Calculations on [SnF₂(OH)₂]2- (solvent: water) (seesaw geometry, singlet state) with B3LYP-D4/C-PCM with no outer waters yield a shortest Sn–F bond length of 2.233 angstrom, a maximum bond length r_max(Sn–F) of 2.300 angstrom and a Sn–OH distance of 2.144 angstrom.